Computed values

first-order quasi-harmonic phonons in HSE06 (with r²SCAN's k-mesh correction) predicts that Cu3Ge (P63/mmc) has a fraction of the positive expansion contribution compensated by NTE modes (mode Grüneisen parameter γi < 0) at 300 K, calculated with HSE06 of 0.00 %.